Simulation summary

an adlayer of IrCp on Ir(100) (slab cell with a surface area of 1.19 nm²) was studied in optB88-vdW//rev-vdW-DF2 (remark: not checked against measurements), where its E_form per adsorbate (mean, 0.8 nm⁻², reference states Ir(s), CH₄(g), H₂(g)) equals 3.88 eV, its E_form per adsorbate (mean, 1.7 nm⁻², reference states Ir(s), CH₄(g), H₂(g)) equals 3.94 eV, its E_form per adsorbate (mean, 2.5 nm⁻², reference states Ir(s), CH₄(g), H₂(g)) equals 4.08 eV, its E_form per adsorbate (mean, 3.4 nm⁻², reference states Ir(s), CH₄(g), H₂(g)) equals 4.12 eV and its E_form per adsorbate (mean, 4.2 nm⁻², reference states Ir(s), CH₄(g), H₂(g)) equals 4.73 eV.
Within r²SCAN, the Si–Cu complex (Si_{Zn}–Cu_{Zn}) in zincite (ZnO) (charge +2, C1 symmetry, local vibrational mode: the 2nd highest of 4) is found to have a kinetic energy distribution (KED) fraction for the Si atom in the defect of 0.45, a fraction of the mode's kinetic energy on an O atom 1.67 Å from the defect's Si (larger fraction of 2 such atoms) of 0.28, a fraction of the mode's kinetic energy on an O atom 1.67 Å from the defect's Si (smaller fraction of 2 such atoms) of 0.24 and a vibration angle of the defect's Si atom with respect to the c-axis of 89 deg.
the cleavage of the Si–Ge bond by aqueous OH⁻ in the SiH₂(GeH₃)-GeH₃ cluster model of SiGe (1 explicit waters beyond the reactants, c(etchant) = 1 mol/L, associative) was studied in ωB97M-V/C-PCM//B3LYP-D4 (remark: this method missed its lab check; with so few waters the barrier may be far off; ωB97M-V's barriers for Ge and SiGe are far above those from measured etch rates), where its largest free energy barrier at 25 °C measured from the reactants or any preceding minimum equals 31.7 kJ/mol and its common logarithm of the transition-state theory (TST) rate per bond per second in 1 molar etchant at 25 °C equals 7.2.
A Zn atom (bonded to 4 O; to 5 O without the defect; 2.03 Å from the defect) at an O vacancy (charge +2; the missing O was bonded to 1 In and 3 Zn; nearest metals Zn at 2.0 Å, Zn at 2.1 Å, Zn at 2.5 Å, In at 2.8 Å and In at 2.9 Å) in indium zinc oxide (amorphous, 1 In per 2 Zn) was studied in r²SCAN (remark: such values missed their lab check; a learned potential made the glass; includes a lasting rearrangement of the glass), where its ⁶⁷Zn quadrupolar coupling constant C_Q equals -17.7 MHz and its electric field gradient asymmetry parameter equals 0.79.
Within DD-PBE0 on HSE06 geometries, the F–Ge complex (Fᵢ–Ge_{Ga}) in wurtzite GaN (charge +1, spin 1/2, about C1 symmetry, nucleus: F with 1 Ga at 1.87 Å, part of the defect, 2.15 Å from the atom with the most spin) (remark: this charge is never the stable one) is found to have an isotropic ¹⁹F hyperfine coupling constant of 311 MHz, an axial component b of the fluorine-19 hyperfine interaction (A∥ = a_iso + 2b) of 137 MHz and a site spin magnetisation (Voronoi-cell integration) of 0.070 electrons.
Within HSE06, the Ti–La complex (Ti_{Zr}–La_{Zr}) in m-ZrO₂ (charge -2, spin 1/2, about C1 symmetry, nucleus: Zr with 7 O at 2.05 to 2.32 Å, 3.55 Å from the atom with the most spin) (remark: hardly checked against measurements for such a metal; the isotropic part is numerically unsure by about 3 MHz; the isotropic part lacks core polarization) is found to have a zirconium-91 principal hyperfine coupling (smallest in magnitude) of -3.61 MHz, an intermediate-magnitude principal value of the ⁹¹Zr hyperfine tensor of -3.92 MHz and a ⁹¹Zr hyperfine interaction tensor eigenvalue of greatest magnitude of -4.80 MHz.
the reaction CH2CH* → CH2C* + H* on Al/Cu-terminated η2-CuAl(001) (axes b < c < a) was studied in r2SCAN+rVV10//rev-vdW-DF2 (remark: not checked against measurements), where its reaction energy at infinite separation of the adsorbed species equals 0.68 eV.
A C atom (bonded to 3 F and C; one of 2 alike) of intact adsorbed hexafluoroacetylacetone (enol) on bare bixbyite In2O3(111) (coverage 0.56 per nm²) was studied in r2SCAN+rVV10, where its C-F bond distance equals 1.34 Å, its bonded C–C distance equals 1.54 Å and its vertical distance above the highest heavy atom of the adsorbate-free surface equals 2.4 Å.